DFT results

Calculations on fluorite-type SrCl2 (space group Fm-3m) with DD-RSH-CAM yield a calculated E_g of 8.33 eV. In the lab, it shows a band gap of 7.5 eV. With r2SCAN+rVV10, we obtain for K5AgO2Se (space group P4/mmm) (-2% uniaxial strain along [001]) a calculated E_g of 1.71 eV. Calculations on Ba₂Ca₂PBiS (space group No. 107) with HSE03 yield a calculated E_g of 0.81 eV. Calculations on BaO6 (space group C2/c) with HSE06 (remark: doubtful) yield a calculated E_g of 1.16 eV. With HSE12s, we obtain for TiCu2Zn (space group P4/mmm) (on the lattice of MnCu2Zn) a calculated E_g of 0.00 eV. With PBEsol+DMFT, we obtain for FeZn₅Cd (space group No. 40) a calculated E_g of 0.00 eV. Calculations on RbTe (space group No. 189) (at 0.5 GPa) with r2SCAN yield a calculated E_g of 0.73 eV. With r2SCAN, we obtain for MgZrAu (space group No. 129) a calculated E_g of 0.00 eV. With HSE06, we obtain for Ga₂PSb (space group No. 156) (P3m1 order with 38% unlike pairs) a calculated E_g of 0.00 eV.